First-principles data

HSE06 ΔSCF on r²SCAN+rVV10 geometries run on hydroxyl-terminated hexagonal La2O3(0001) with a surface OH density of 10.0 nm⁻², surface O atom (bonded to H and 2 La, and to Ta of the adsorbate; donating an H bond to O; level with the adsorbate-free surface's top heavy atom) beside the adsorbed product of the step O-H* + Ta(NtBu)(NEt2)3 → O-Ta(NtBu)(NEt2)2* + HNEt2, surface concentration Γ = 0.83 nm⁻² (remark: its lab check passed, but had no case like this; one of several forms of this termination; the surface is metastable, as it has a lower form; the substrate's O line converged slowly; the product may have lower forms; a little less sure, as it converged slowly) finished: core-level O 1s binding-energy shift (relative to the substrate's own line) = 2.52 eV
r²SCAN on r²SCAN+rVV10 geometries run on bare TiN(100), F atom (bonded to C, and to Ti of the surface) of intact adsorbed CH3F, coverage 0.86 per nm² finished: Bader charge of F (ground state) = -0.69 e, Bader charge of F (with the core hole, counting its charge) = -0.05 e, adsorbate's gain of Bader electrons with the core hole (which overstates the charge transfer) = 0.66
rev-vdW-DF2 run on CO on the (100) surface of iridium (remark: this method missed its lab check on binding energies) finished: harmonic free energy of adsorption at 10 Pa (200 °C) = -1.10 eV, harmonic free energy of adsorption at 10 Pa (300 °C) = -0.87 eV, harmonic free energy of adsorption at 10 Pa (400 °C) = -0.65 eV
HSE06 on r²SCAN geometries run on non-crystalline InGaZnO4, O atom (bonded to 3 In and 1 Ga; 3.81 Å from the defect) at an O vacancy with one H 2.7 Å away (charge -1; as H on metal; the missing O was bonded to 1 In and 3 Zn; the metals nearest to the vacant site are In at 1.4 Å, Zn at 2.2 Å, Zn at 2.4 Å, Zn at 3.0 Å and In at 3.2 Å) (remark: such values missed their lab check; a learned potential made the glass; metals trap two of the electrons, and in HSE06 such forms are almost never as stable as charge +1; includes a lasting rearrangement of the glass) finished: quadrupole coupling C_Q of ¹⁷O = -1.62 MHz
harmonic transition-state theory on r²SCAN+rVV10//rev-vdW-DF2 run on reaction Al(N(CH3)2)(iPr-amd)* → Al(N(CH3)2)* + iPr-amd* on Al/Cu-terminated η2-CuAl(001) (axes b < c < a), iPr-amd: N,N'-diisopropylacetamidinate (remark: the same calculation in rev-vdW-DF2 missed its lab check on barriers; the barrier may be too low, as DFT didn't follow the whole path; DFT didn't follow the whole path) finished: log10 of the forward rate constant in s⁻¹ (200 °C) = 0.5, log10 of the forward rate constant in s⁻¹ (300 °C) = 2.6, log10 of the forward rate constant in s⁻¹ (400 °C) = 4.0, log10 of the backward rate constant in s⁻¹ (300 °C, per site at unit coverages) = 1.7
r²SCAN+rVV10 run on initially clean GaAs(110) after adsorption of 4.4 O atoms per nm², reaction 1/2 O2(g) → O(surface), cell area 1.35 nm² (remark: this method missed its lab check on metals; a rebuilt layer, which a real surface needn't reach) finished: mean reaction energy (from zero up to this coverage) = -2.60 eV, mean reaction energy (from 2.2 per nm² up to this coverage) = -2.64 eV
DFT (PBEsol) run on α-cristobalite SiO2(101) with 4.9 single silanols per nm², band of the Mo-O stretch of O bonded to Mo and Si (mixed with the Si-O stretch of O bonded to Mo and Si; one mode per cell) at the reacting site after the step O-MoCl4* + AlMe3 → O-MoMeCl3* + AlMe2Cl (earlier: MoCl5 binds at O-H and loses Cl as HCl), 1.6 nm² cell (remark: not checked against measurements; the product may have lower forms) finished: infrared intensity (per cell, field normal to the surface) = 400 km/mol
optB88-vdW//rev-vdW-DF2 run on CH3-precovered (6.5 nm⁻²), Al-terminated RuAl(100) with adsorbed Al(CH3)2, A = 1.07 nm² (remark: the same calculation in rev-vdW-DF2 missed its lab check on clean surfaces; the layer rearranges into a higher form than its reference, and a lower one may exist; an adsorbed state may be short-lived) finished: formation energy (against Al(s), CH4(g) and H2(g)) = 1.35 eV, change in adsorption energy from the clean surface (positive if weaker) = 0.65 eV
TASK run on an O vacancy near the interface of HfSiO4 on Si(001), 5.6 Å into the amorphous HfSiO4 from interface 1, the upper (001) face of Si against HfSiO4, at a site bonded to 1 Hf + 1 Si (remark: one site in one model; one charge is only metastable; not converged with the cell's size; a lower structure may be missing; the same calculation in HSE06 missed its lab check) finished: transition level above valence band of Si (+2/+1) = -0.19 eV, transition level above valence band of Si (+2/0) = -0.39 eV
r2SCAN meta-GGA run on Cl diffusion along the coincident-site Cu(111)/TaN(0001) heterointerface (N-terminated, WC-type TaN), 4:3 coincidence cell, rotation angle 30°, TaN strained by -0.6% and -0.6% (remark: this method missed its lab check; an idealized interface) finished: energy of the substitutional Cl above the most stable state of Cl there = 0.16 eV, energy of the pair of substitutional Cl and a vacancy on Cu sites above the most stable state of Cl there = 0.00 eV
DFT (PBEsol) run on wurtzite AlN with Mg on 6.25% of the cation sites and compensating vacancies on 2.08% of the N sites, zero stress, single Al45Mg3N47 SQS, lowest-energy unconstrained switching path found, 48 f.u. reversed (remark: not checked against measurements) finished: switching barrier = 78.7 meV per formula unit
ωB97X-D3(BJ) run on the gas-phase protolysis In(CH3)2F + HF → In(CH3)F2 + CH4 finished: In-C distance (reacting bond in the first reactant) = 2.12 Å, In-C Mayer bond order (reacting bond in the first reactant) = 1.06, Hirshfeld charge on the In in the first reactant = 0.68 e, H-F distance (reacting bond in the second reactant) = 0.93 Å, H-F Mayer bond order (reacting bond in the second reactant) = 0.97